Simulation summary

Within DFT (LDA), neutral antimony on the indium site (Sb_In) in ordered In0.5Al0.5As0.25Sb0.75 (P-4m2, #115) (32-atom cell) (remark: doubtful) is found to have a net spin magnetisation per cell of 0.224 μ_B and a largest local magnetic moment (spin contribution) of 0.019 μ_B.

A neutral tungsten-site vacancy (V_W) (5-fold site) in CrW2TeO12 (P1, #1) (32-atom cell, from the pure elements) was studied in DFT-PBEsol, where its ΔEf equals 17.7 eV.

Within DFT-PBEsol, the (010) face of InBiSe3 (Pnma, #62) (6.1 Å film) is found to have a conduction band minimum below the vacuum level of 4.1 eV.

Neutral zinc on the magnesium site (Zn_Mg) in ordered CaMg1.5Zn0.5 (R-3m, #166) (24-atom cell) was studied in r2SCAN+D3(BJ), where its average DOS within approximately ±0.4 eV of the Fermi level equals 0.591 states/eV per atom.

Ag3Ti2 (I4/mmm, #139) was studied in DFT-PBEsol, where its atomic volume equals 17 Å^3/atom.

Ag3Pd (Pmmn, #59) was studied in BLYP, where its E_form equals -0.1 eV/atom.

The (11-20) face of RhBa2 (P-3m1, #164) (8.8 Å film) was studied in HISS, where its workfunction equals 2.4 eV.

Within DFT-r2SCAN, Zn substituting for Al (12-fold site) in Ir5Al6 (C2/m) (1 in 18) is found to have an average DOS within approximately ±0.4 eV of the Fermi level of 0.232 states/eV per atom.